DFT results

Compound, Symmetry, Theory, Result
Rb2CeW3O12, R-3m, r2SCAN meta-GGA, hole effective mass in the ab plane 4.3 m_0; hole mass parallel to the c-axis 1.6 m_0
C3H7N4Cl, C2/c, r²SCAN+rVV10, hole mass 6° off the c-axis 2.6 m_0; m_h* along b 5.2 m_0; valence-band hole effective mass at an angle of 6° to the reciprocal axis a* 6.0 m_0
C2H9Cl2N5, P21/c, r²SCAN+rVV10, effective mass of holes at 2° to the ab-plane normal 12 m_0; hole effective mass at 2 degrees from the crystallographic a direction 42 m_0
K3Ta2MoO9, C2/m, r²SCAN+U, hole mass m_h at 19 degrees from [10−1] 1.0 m_0; m_h* along b 1.2 m_0
SrGeOsO6, C2, r2SCAN meta-GGA, m_h* along b 9.5 m_0; hole mass 4° off the c-axis 9.6 m_0
MgCd3Cl8, R-3m, r²SCAN+rVV10, hole effective mass in the ab plane 3.7 m_0; hole mass parallel to the c-axis 1.9 m_0
Cs4Zn3F10, Cmce, r2SCAN meta-GGA, hole mass parallel to the c-axis 23 m_0; hole effective mass along a 41 m_0
KRhTe2, R-3m, r²SCAN+rVV10, hole effective mass in the ab plane 1.2 m_0; hole mass parallel to the c-axis 2.6 m_0
AuPO4, I-4, r2SCAN meta-GGA, hole effective mass in the ab plane 4.0 m_0; hole mass parallel to the c-axis 5.4 m_0
CaPdF5, Immm, r2SCAN meta-GGA, hole effective mass along a 0.15 m_0; m_h* along b 3.3 m_0
BaAg2ZrF8, P2/m, r2SCAN meta-GGA, m_h* along b 3.2 m_0; hole effective mass m_h* normal to the (001) plane 15 m_0
TlLaSiS4, P21, r²SCAN+rVV10, m_h* along b 0.38 m_0; effective mass of holes at 8° to the ab-plane normal 10 m_0; hole effective mass at 8 degrees from the crystallographic a direction 19 m_0
CsK4I5, Immm, r²SCAN+rVV10, hole effective mass along a 2.5 m_0; m_h* along b 2.6 m_0; hole mass parallel to the c-axis 3.1 m_0
(NH4)2Nd2(CO3)(C2O4)3·2H2O, P-1, r²SCAN+rVV10, m_h* along [01−1] 1.7 m_0; hole mass m_h at 21 degrees from [1−10] 9.2 m_0
SrTcN3, C2/c, r2SCAN meta-GGA, hole mass m_h at 25 degrees from [101] 3.3 m_0; hole mass m_h at 7 degrees from [10−1] 4.0 m_0; m_h* along b 6.2 m_0
Sr2ErNpN4, P2/m, r2SCAN meta-GGA, m_h* along b 0.70 m_0; hole mass parallel to the c-axis 9.8 m_0